(010) MgSn2O3 surface [P21/m, no. 11], d_slab = 8.0 Å | LDA | computed direct band gap: 1.456 eV
MgZn4S5 [I-4], (100) surface, 4.3 Å film | PBE0@PBE | computed direct band gap: 4.094 eV
(010) La3LuO6 surface [Cm, no. 8], d_slab = 7.7 Å | HSE | computed direct band gap: 3.856 eV
(11-20) yttrium monoaluminate surface [R-3c, no. 167], d_slab = 10.6 Å | HSE06@PBE | computed direct band gap: 5.647 eV